Simulation summary

| crystal | symmetry | case | theory | result |
|---|---|---|---|---|
| BiSbSeTe2 | No. 160 | two-dimensional (2D) nanosheet, 1L | HSE06 | calculated band gap 1.16 eV |
| B1 ScSe (001) surface | - | 10.8 Å thin film | PBEsol | surface energy 0.44 J/m² |
| ThCr2Si2-type BaNi2As2 (100) surface | - | 12.2 Å thin film | PBEsol | density of states within about 0.2 eV of the Fermi level 0.666 states/eV per atom |
| Hf2TiS6 | C2/m | sheet, 2 layers | PBE+D3(BJ) | electron affinity 5.60 eV |
| B2 CoGa (110) surface | - | 6.1 Å thin film | PBE | mean distance to the nearest neighbour 2.466 Å; distance between the film's outermost nuclei 4.398 Å; shortest distance between two atoms 2.421 Å |
| Rb2SiF6 | No. 225 | - | HSE06@PBE | calculated band gap 9.60 eV |
| ZnSnF6 | No. 6 | Pb substitutional on Sn, 1 in every 4 substituted | PBE | lattice constant a 4.256 Å; lattice constant b 5.693 Å; lattice constant c 5.091 Å; mean distance from the doped site to its 6 nearest neighbours 2.136 Å; change in volume per atom 2.076 % |
| Ni4GeSi3 | No. 6 | neutral C in an interstitial position, 32-atom supercell | PBE | density of states within about 0.4 eV of the Fermi level 0.343 states/eV per atom |